Simulation summary

| crystal | symmetry | case | functional | remark | result |
|---|---|---|---|---|---|
| C | Fd-3m | Mg on C's site next to Sn on C's site, charge +1, spin 1/2, about Cs symmetry, nucleus: Mg with 9 C at 1.83 to 2.07 Å and 1 Sn at 2.26 Å, part of the defect, 3.71 Å from the atom with the most spin | r2SCAN on HSE06 geometries | - | ²⁵Mg quadrupolar coupling constant CQ -8.23 MHz; Voronoi atomic spin population ρ 0.014 electrons |
| β-gallium oxide | - | defect pair of a Hf atom occupying a Ga lattice site and a Mg atom occupying a Ga lattice site, charge +1, spin 1/2, on the Ga site with 6 O at a mean 2.00 Å and the Ga site with 6 O at a mean 2.00 Å, about C1 symmetry, nucleus: Mg with 6 O at 1.98 to 2.12 Å, part of the defect, 2.12 Å from the atom with the most spin | DD-PBE0 on HSE06 geometries | the sign means little, as η is near 1 | ²⁵Mg quadrupolar coupling constant CQ 7.09 MHz |
| magnesium oxide | - | defect pair of a B atom occupying a Mg lattice site and a Na atom occupying a Mg lattice site, charge -1, spin 1/2, about Cs symmetry, nucleus: Mg with 6 O at 2.05 to 2.13 Å and 1 B at 2.53 Å, 2.53 Å from the atom with the most spin, mean of 2 alike | DD-PBE0 on HSE06 geometries | - | ²⁵Mg quadrupolar coupling constant CQ -1.65 MHz; Voronoi atomic spin population ρ 0.006 electrons |